Computed values

| Crystal | Space group | Theory | Pugh ratio (K/G) | v_l [km s⁻¹] | Shear wave velocity [km s⁻¹] | Mean sound speed [km s⁻¹] | Debye temperature (Θ_D) [K] | Minimal lattice thermal conductivity (k_min) [W/(m·K)] |
|---|---|---|---|---|---|---|---|---|
| O7Sr3Tc2 | I4/mmm | r2SCAN | 1.90 | 6.71 | 3.73 | 4.16 | 522 | 1.4 |